* ZnO (zinc oxide) (P63mc), wurtzite phase, under uniaxial compressive stress in the [0001] direction: GGA-PBEsol true compressive stress at 0.8% compression 1.09 GPa, true compressive stress at 2% compression 2.68 GPa, true compressive stress at 4% compression 4.92 GPa, true compressive stress at 6% compression 6.61 GPa, true compressive stress at 8% compression 7.57 GPa, true compressive stress at 9.2% compression 7.73 GPa